Computed values

ωB97X-D3(BJ) run on gaseous AuMe2(PMe3)⁻, singlet, in loosely held pieces, anion of: dimethyl(trimethylphosphine)gold finished: d_min(Au–C) = 2.106 angstrom, Au-P internuclear distance = 4.438 angstrom
PBE0-D3(BJ) run on gaseous AuMe3(NMe3) finished: shortest Au-C bond in the coordination sphere of the central atom = 2.024 angstrom, maximum Au-C distance between the central atom and its ligands = 2.103 angstrom, interatomic distance between the central gold atom and the nitrogen atom of the ligand = 2.253 angstrom, IAO atomic charge at the Au center = 0.95 e, Bader charge of the central Au atom = 0.48 e
PBE0-D3(BJ) run on gaseous AuMe3(SMe2) finished: shortest Au-C bond in the coordination sphere of the central atom = 2.038 angstrom, maximum Au-C distance between the central atom and its ligands = 2.108 angstrom, interatomic distance between the central gold atom and the sulfur atom of the ligand = 2.400 angstrom, IAO atomic charge at the Au center = 0.91 e, Bader charge of the central Au atom = 0.41 e